{"formula": "C2H3CdCl2N3S", "sg": "P21/c", "xc": "HSE06", "calculated band gap [eV]": 4.92}
{"formula": "Ge2 O7 Sc1 Y1", "sg": "C2", "xc": "HSE06", "calculated band gap [eV]": 5.95}
{"formula": "BaP3", "sg": "C2/m", "xc": "r2SCAN", "calculated band gap [eV]": 0.57}
{"formula": "La1 O6 Rh1 Te1", "sg": "P-31c", "xc": "GW (G0W0 from r2SCAN)", "calculated band gap [eV]": 3.99}
{"formula": "Rh5IrIn6", "sg": "P2/m", "xc": "r2SCAN", "calculated band gap [eV]": 0.00}
{"formula": "AlOsO4", "sg": "I41md", "xc": "r2SCAN", "calculated band gap [eV]": 0.10}
{"formula": "Ag1 F6 Fr2 Y1", "sg": "Fm-3m", "xc": "HSE06", "calculated band gap [eV]": 5.16}
{"formula": "K3 La1 O9 Te2", "sg": "P63/mmc", "xc": "r2SCAN", "calculated band gap [eV]": 3.62}
{"formula": "Au4 Pd4 Sc1", "sg": "I4/mmm", "xc": "r2SCAN", "calculated band gap [eV]": 0.00}
{"formula": "Ir1 Ni3 Ti4", "sg": "R-3m", "xc": "r2SCAN", "calculated band gap [eV]": 0.00}
{"formula": "B3 Cs1 O9 Zn4", "sg": "P2/c", "xc": "HSE06", "calculated band gap [eV]": 4.83}
{"formula": "Mn2 Sn1", "sg": "Pnma", "xc": "r2SCAN", "calculated band gap [eV]": 0.00}
{"formula": "Fr1 I1 O6 Sr2", "sg": "R3", "xc": "HSE06", "calculated band gap [eV]": 4.22}
{"formula": "KCaAlH6", "sg": "P312", "xc": "HSE06", "calculated band gap [eV]": 3.51}
{"formula": "Ca3Al2Ge4", "sg": "C2/m", "xc": "r2SCAN", "calculated band gap [eV]": 0.00}
{"formula": "K2BaCdP2", "sg": "Pmc21", "xc": "HSE06", "calculated band gap [eV]": 1.08}
{"formula": "Cu2 Li2 S4 Zr1", "sg": "C2/m", "xc": "HSE06", "calculated band gap [eV]": 0.96}
{"formula": "PbPtPuO6", "sg": "P-31c", "xc": "HSE06", "calculated band gap [eV]": 2.87}
{"formula": "Pd3 Sn1 Ti1", "sg": "Cmcm", "xc": "HSE06", "calculated band gap [eV]": 0.00}
{"formula": "Ba2ScMoO6", "sg": "I4/mmm", "xc": "HSE06", "calculated band gap [eV]": 1.13}
{"formula": "C7H6FNO4", "sg": "C2/c", "xc": "HSE06", "calculated band gap [eV]": 4.82}
{"formula": "Ta6NbCo6", "sg": "R-3m", "xc": "r2SCAN", "calculated band gap [eV]": 0.00}
{"formula": "K3 O8 Rh1 Y3", "sg": "R-3m", "xc": "r2SCAN", "calculated band gap [eV]": 0.23}
{"formula": "La2 N1 O1", "sg": "R-3m", "xc": "r2SCAN", "calculated band gap [eV]": 0.00}